compound, theory, remark, rate per path of hopping in the easiest direction (25 °C) [s⁻¹], rate per path of hopping in the easiest direction (100 °C) [s⁻¹], rate per path of hopping in the easiest direction (250 °C) [s⁻¹], rate per path of hopping in the easiest direction (400 °C) [s⁻¹]
P adatom on Rh(110), transition-state theory on PBEsol, the same calculation in r2SCAN+rVV10 missed its lab check on barriers, 8.6e+06, 1.1e+08, 2e+09, 9.8e+09